monoclinic Au<sub>2</sub>LiNaBr<sub>4</sub> [No. 10]
functional: HSE06
mean electron effective mass: 0.42 m_e

rhombohedral Ti<sub>2</sub>SbS [No. 160], point defect Ge<sub>Sb</sub>, 1 in 16
functional: v2-sregTM
density of states within about 0.4 eV of the Fermi level: 0.685 states/eV per atom

CoNiAs [F-43m], (110) surface, 7.6 Å film
functional: vdW-DF3-opt1
work function: 4.94 eV

SrRh2SiGe [P4/nmm], (110) surface, 8.5 Å film
functional: r²SCAN+SOC
remark: doubtful: it includes the strain energy of another functional's geometry
surface energy: 1.13 J/m2

monoclinic VZr<sub>2</sub>N<sub>2</sub>(110) surface [No. 12], 4.1 Å film
functional: r2SCAN
mean distance to the nearest neighbour: 2.004 Å
distance between the film's outermost nuclei: 3.529 Å
shortest distance between two atoms: 1.920 Å

tetragonal Al<sub>4</sub>IrEuSi<sub>2</sub> [No. 123], point defect Zr<sub>Eu</sub>, 1 in 4
functional: HISS
density of states within about 0.4 eV of the Fermi level: 0.191 states/eV per atom
spin polarisation near the Fermi level: 2.99 %
net spin moment of the cell: 20.87 μB
largest spin moment on one atom: 6.963 μB

orthorhombic Ti<sub>5</sub>Ge(010) surface [No. 65], 6.4 Å film
functional: r2SCAN
surface energy: 2.15 J/m2

2H-BaNiO3 [P63/mmc], Ga substituting for Ni, 1 in 6
functional: PBEsol
substitution energy: -1.15 eV

rhombohedral Al<sub>3</sub>Ga<sub>3</sub>InAs<sub>7</sub> [No. 160], point defect In<sub>Ga</sub><sup>×</sup> (site 1 of 3), 42-atom cell
functional: LDA
computed gap between filled and empty levels: 0.170 eV

tetragonal SnAu<sub>2</sub>BaSb [No. 119]
functional: PBEsol
bulk modulus: 69 GPa

trigonal Bi<sub>2</sub>ZrHf<sub>3</sub>As<sub>2</sub> [No. 156]
functional: PBEsol
lowest optical phonon at the zone centre (negative if imaginary): 68.55 cm⁻¹

orthorhombic osmium disilicide [No. 64]
functional: MACE-MPA-0 (machine-learned potential)
volume: 14.4 Å³/atom

ZrRu3C [R-3m]
functional: SevenNet-l3i5 (machine-learned potential)
volume: 13.8 Å³/atom

Ni3Fe [Cm], neutral Ni vacancy (site 2 of 4), 32-atom cell, Ni-rich
functional: PBEsol
formation energy: 1.78 eV

hexagonal nickelous chloride [No. 186], point defect Te<sub>Cl</sub> (site 2 of 2), 1 in 16
functional: HSE06
remark: doubtful
computed widest gap near the Fermi level: 1.223 eV
observed: undoped NiCl2 (R-3m): band gap = 4.7 eV

CrAsTe [Pca21]
functional: HSE06
computed band gap: 1.07 eV

tetragonal Cr<sub>5</sub>V<sub>3</sub>(110) surface [No. 123], 4.0 Å film
functional: r²SCAN+rVV10
surface energy: 3.63 J/m2

rhombohedral ZrPdF<sub>6</sub> [No. 148]
functional: PBEsol
density of states within about 0.4 eV of the Fermi level: 0.611 states/eV per atom

tetragonal AlMn<sub>2</sub> [No. 139]
functional: WC
density of states within about 0.4 eV of the Fermi level: 0.839 states/eV per atom

Zr4Pd2Bi5Sb [Fmm2]
functional: PET-OMat-S (machine-learned potential)
bulk modulus: 91 GPa

cubic FeMoTa<sub>2</sub>(110) surface [No. 225], 6.6 Å film
functional: PBEsol
remark: doubtful
density of states within about 0.2 eV of the Fermi level: 1.064 states/eV per atom

trigonal Mo<sub>2</sub>NaCs<sub>3</sub>O<sub>8</sub> [No. 164]
functional: DD-RSH-CAM
computed widest gap near the Fermi level: 8.341 eV
computed gap between filled and empty levels: 8.341 eV

Cs2PtF4BrCl [I4mm]
functional: DD-r²SCANH
computed band gap: 4.96 eV

SrAu4CuGa2 [R-3m], (10-10) surface, 5.1 Å film
functional: r2SCAN
work function: 3.65 eV

monoclinic SnAg<sub>2</sub> [No. 12], point defect Si<sub>Sn</sub>, 1 in 12
functional: r²SCAN+D3(BJ)-ATM
density of states within about 0.4 eV of the Fermi level: 0.311 states/eV per atom

rhombohedral strontium zincate [No. 166], point defect N<sub>O</sub>, 1 in 14
functional: PBEsol
substitution energy: 5.13 eV

Y2S2Te [Immm]
functional: r2SCAN
computed band gap: 2.22 eV

rhombohedral AuMn<sub>2</sub>N(11-20) surface [No. 166], 5.7 Å film
functional: HSE06
computed band gap: 0.00 eV

monoclinic In<sub>6</sub>AgAuNi<sub>4</sub> [No. 10], point defect Vac<sub>Ni</sub><sup>×</sup> (site 2 of 4), 36-atom cell, from the pure elements
functional: r²SCAN+rVV10
formation energy: 0.94 eV

Zn<sub>2</sub>Cd<sub>3</sub>S<sub>5</sub>, thin (100)-oriented layer, about 8 Å thick ({110} on the underlying cubic axes)
functional: HSE06
computed band gap: 2.99 eV

chalcopyrite CuBS<sub>2</sub>, point defect In<sub>B</sub>, 1 in 8
functional: MS1
remark: doubtful: it includes the strain energy of another functional's geometry
substitution energy: 0.81 eV

orthorhombic SnCuPd<sub>2</sub> [No. 47]
functional: LDA
density of states within about 0.4 eV of the Fermi level: 0.465 states/eV per atom